Simulation summary

compound & system & theory & remark & result \\
\hline
Sc$_2$O$_3$ (amorphous) & one Ne atom, at one cell's bottleneck, in a ring of 3 Sc and 3 O atoms, centred 1.8 Å from the nearest atom of the undisturbed glass, closest contact Ne to O 2.15 Å & rev-vdW-DF2 on r2SCAN+rVV10 geometries & not checked against measurements; a learned potential made the glass & barrier to permeation (highest point of the easiest path through the glass, relative to the free gas) 3.00 eV; barrier to diffusion (highest point of the easiest path through the glass, relative to the lowest site) 1.75 eV \\
bond-switching model of amorphous SiO$_2$ at normal density & one NO molecule, at one cell's bottleneck, in a ring of 7 Si and 7 O atoms, centred 2.33 Å from the nearest atom of the undisturbed glass, closest contact N to O 2.56 Å & r2SCAN+rVV10 & not checked against measurements; the glass is a bond-switching model; the search can miss sites where the gas takes an electron or reacts & barrier to permeation (highest point of the easiest path through the glass, relative to the free gas) 0.37 eV; barrier to diffusion (highest point of the easiest path through the glass, relative to the lowest site) 0.73 eV; zero-point correction to the barrier to permeation 0.05 eV \\
Nb$_2$O$_5$ (amorphous) & one triplet O2 molecule, at one cell's bottleneck, in a ring of 6 Nb and 6 O atoms, centred 2.33 Å from the nearest atom of the undisturbed glass, closest contact O to O 2.57 Å & PBE0-D3(BJ) on r2SCAN+rVV10 geometries & not checked against measurements; a learned potential made the glass; bonds of the glass change; the search can miss sites where the gas takes an electron or reacts & barrier to permeation (highest point of the easiest path through the glass, relative to the free gas) 0.61 eV; barrier to diffusion (highest point of the easiest path through the glass, relative to the lowest site) 0.86 eV \\
La$_2$Si$_2$O$_7$ (amorphous) & one Ar atom, at one cell's bottleneck, in a ring of 2 La, 4 Si and 6 O atoms, centred 1.58 Å from the nearest atom of the undisturbed glass, closest contact Ar to Si 2.64 Å & PBE0-D3(BJ) on r2SCAN+rVV10 geometries & not checked against measurements; a learned potential made the glass; bonds of the glass change; one of the path's saddles is unconfirmed, so the barrier may be too low & barrier to permeation (highest point of the easiest path through the glass, relative to the free gas) 3.02 eV; barrier to diffusion (highest point of the easiest path through the glass, relative to the lowest site) 2.83 eV \\